Calculated properties

HSE06 hybrid DFT predicts that LaPtSbO₆(112̄0) surface (P312) (film thickness 7.9 Å) has an ionization energy of 6.94 eV.
r2SCAN meta-GGA gives the neutral Cᵢ defect in TaNi₄Cu (F4̄3m) (24-atom host supercell) an electronic DOS in a window of about ±0.4 eV centered on the Fermi energy of 0.654 states/eV per atom.
SCAN+rVV10 gives Nb₅S₂(110) surface (I4/mmm) (film thickness 9.5 Å) an electronic DOS in a window of about ±0.2 eV centered on the Fermi energy of 0.707 states/eV per atom.
PET-OMAD-S (machine-learned potential) gives the (100) surface of ScTiP (P4/nmm) (13.0 Å film) a surface energy γ of 1.79 J m⁻².